Crystal; Case; Theory; Remark; Zn 1s XPS binding energy shift (initial-state approximation) referenced to the mean of all Zn sites in the defect-free film [eV]; Initial-state chemical shift of the Zn 1s XPS binding energy from the same atom's defect-free value [eV]
InGaZnO₄ (amorphous, low density, 5.53 g/cm³); "Zn atom (bonded to 5 O; to 4 O without the defect; 2.89 Å from the defect) at interstitial H (charge +1; as a hydroxyl; nearest metals Zn at 2.5 Å, In at 2.6 Å, Zn at 2.6 Å, Ga at 2.7 Å and Zn at 2.9 Å)"; r2SCAN; "not checked against measurements; a learned potential made the glass; the structure isn't a minimum in HSE06; includes a lasting rearrangement of the glass; without the cell's charged background, about 0.2 eV higher per unit of positive charge; with the core hole its sign may differ"; 0.19; 0.18